Compound & System & Theory & Remark & a$_{iso}$(¹¹⁵In) [MHz] & ¹¹⁵In hyperfine interaction along the principal axis of weakest coupling [MHz] & ¹¹⁵In hyperfine interaction along the principal axis of second-strongest coupling [MHz] & A$_{max}$(¹¹⁵In) (hyperfine principal value of largest magnitude) [MHz] \\
\hline
amorphous InGaZnO4 & In atom (neighbours O at 2.13, 2.17, 2.20 and 2.32 Å; nearest metal Zn at 2.97 Å; 2.26 Å from the defect) with the most spin in its sphere at an O vacancy (charge +1; the missing O was bonded to 2 In, 1 Ga and 1 Zn; nearest metals Zn at 2.2 Å, In at 2.3 Å, In at 2.3 Å, Ga at 2.5 Å and Zn at 3.3 Å) & HSE06 on r2SCAN geometries & not checked against measurements; a learned potential made the glass; the structure isn't a minimum in HSE06; it may ionize in a larger cell; this method's Ga and In couplings were 30 to 70% too small in two measured radicals; the isotropic part lacks core polarization; this form is never the stable one in HSE06 & 5117 & 5033 & 5036 & 5282 \\
a-In–Ga–Zn–O with cation ratio In:Ga:Zn = 1:3:2 & In atom (neighbours O at 2.11, 2.12, 2.17, 2.20, 2.23 and 2.48 Å; nearest metal Ga at 3.01 Å; 5.54 Å from the defect) at an O vacancy (charge +1; the missing O was bonded to 2 Ga and 1 Zn; nearest metals Ga at 1.7 Å, Zn at 2.9 Å, Ga at 3.0 Å, Ga at 3.1 Å and Ga at 3.3 Å) & LAK on r2SCAN geometries & not checked against measurements; a learned potential made the glass; the isotropic part lacks core polarization; this form is never the stable one in HSE06 & 47.7 & 46.2 & 46.3 & 50.6 \\
a-In–Ga–Zn–O with cation ratio In:Ga:Zn = 1:1:2 & In atom (neighbours O at 2.09, 2.12, 2.14, 2.16 and 2.37 Å; nearest metal Ga at 3.08 Å; 4.77 Å from the defect) at an O vacancy holding one H (charge 0; as H on metal; the missing O was bonded to 1 In and 2 Zn; nearest metals In at 1.6 Å, Zn at 2.2 Å, Zn at 2.4 Å, Zn at 3.1 Å and Ga at 3.4 Å) & HSE06 on r2SCAN geometries & not checked against measurements; a learned potential made the glass; it may ionize in a larger cell; this method's Ga and In couplings were 30 to 70% too small in two measured radicals; the isotropic part lacks core polarization; this form is never the stable one in HSE06 & 256 & 252 & 252 & 265 \\
amorphous In-Ga-Zn oxide (In:Ga:Zn = 4:2:3) & In atom (neighbours O at 2.06, 2.10, 2.11, 2.13 and 2.20 Å; nearest metal In at 3.13 Å; 5.08 Å from the defect) at an O vacancy (charge +1; the missing O was bonded to 1 In, 1 Ga and 1 Zn; nearest metals Ga at 1.9 Å, Zn at 2.3 Å, In at 2.6 Å, Zn at 3.0 Å and In at 3.5 Å) & HSE06 on r2SCAN geometries & not checked against measurements; a learned potential made the glass; it may ionize in a larger cell; this method's Ga and In couplings were 30 to 70% too small in two measured radicals; the isotropic part lacks core polarization; this form is never the stable one in HSE06 & 56.4 & 54.5 & 54.7 & 60.2 \\
non-crystalline In-Ga oxide of metal composition In:Ga = 1:2 & In atom (neighbours O at 2.12, 2.16, 2.16, 2.17, 2.24 and 2.29 Å; nearest metal Ga at 3.16 Å; 5.08 Å from the defect) at an O vacancy (charge +1; the missing O was bonded to 2 In and 2 Ga; nearest metals Ga at 1.7 Å, In at 2.0 Å, In at 2.4 Å, Ga at 2.5 Å and Ga at 3.4 Å) & LAK on r2SCAN geometries & not checked against measurements; a learned potential made the glass; the isotropic part lacks core polarization; this form is never the stable one in HSE06 & 72.2 & 69.5 & 69.8 & 77.2 \\
a-In–Ga–Zn–O with cation ratio In:Ga:Zn = 1:4:1 & In atom (neighbours O at 2.08, 2.10, 2.13, 2.15 and 2.26 Å; nearest metal Ga at 3.10 Å; 6.3 Å from the defect) at an O vacancy holding one H (charge 0; as H on metal; the missing O was bonded to 3 Ga; nearest metals Ga at 1.8 Å, Ga at 2.0 Å, Ga at 2.3 Å, In at 2.9 Å and Zn at 3.1 Å) & LAK on r2SCAN geometries & not checked against measurements; a learned potential made the glass; the structure isn't a minimum in HSE06; the isotropic part lacks core polarization; this form is never the stable one in HSE06 & 46.5 & 44.9 & 45.2 & 49.4 \\
a-In–Ga–Zn–O with cation ratio In:Ga:Zn = 5:1:6 & In atom (neighbours O at 2.06, 2.08, 2.11 and 2.22 Å; H at 2.09 Å; nearest metal Zn at 3.06 Å; 2.09 Å from the defect) at interstitial H (charge 0; as H on metal; nearest metals Zn at 1.8 Å, Zn at 1.8 Å, In at 2.1 Å, Zn at 2.9 Å and In at 3.5 Å) & HSE06 on r2SCAN geometries & a learned potential made the glass; the structure isn't a minimum in HSE06; this method's Ga and In couplings were 30 to 70% too small in two measured radicals; the isotropic part lacks core polarization; this form is never the stable one in HSE06 & -201 & -184 & -208 & -211 \\
a-In–Ga–Zn–O with cation ratio In:Ga:Zn = 2:1:3 & In atom (neighbours O at 2.04, 2.06, 2.07 and 2.08 Å; nearest metal In at 3.31 Å; 2.78 Å from the defect) at an O vacancy (charge +1; the missing O was bonded to 2 In, 1 Ga and 1 Zn; nearest metals In at 1.9 Å, Zn at 2.2 Å, Ga at 2.3 Å, In at 2.8 Å and Zn at 3.7 Å) & LAK on r2SCAN geometries & not checked against measurements; a learned potential made the glass; the isotropic part lacks core polarization; this form is never the stable one in HSE06 & 30.9 & 26.7 & 28.2 & 37.9 \\